Calculated properties

Q: What does r2SCAN+U give for CsTlMnCl4 in P4/nmm?
A: The calculated density is 4.17 g/cm³ and the energy relative to the most stable decomposition products is 18 meV per atom.

Q: What does r2SCAN+D4 give for the (0001) surface of Bi2S3 in R-3m?
A: The valence band maximum below the vacuum level is 6.4 eV.

Q: What does r²SCAN give for intermetallic ZrPtSn in #216?
A: The electronic contribution to the dielectric constant from r2SCAN is 15.26.

Task: estimate the HSE06 result for SnTa2O6 in C2/c.
Answer: theoretical E_g 3.1 eV

Q: What does r²SCAN give for YScO4 in #8?
A: The LTC in the direction of easiest heat flow at 300 K from the phonon Boltzmann equation at the r2SCAN level is 13.73 W/m·K and the r2SCAN isotope effect P = (κ_pure − κ_nat)/κ_nat on the lattice thermal conductivity at 300 K is 0.04 %.

Q: What does r²SCAN give for intermetallic SrAu2Ga2 in #129?
A: The E_form is -0.6 eV per atom.

Task: estimate the r²SCAN result for the titanium gold oxide Ti3AuO in #221.
Answer: E_form -1.4 eV per atom

Q: What does r²SCAN give for the calcium nickel silicide Ca2NiSi in #160?
A: The magnetization M is 0.0 μ_B/atom.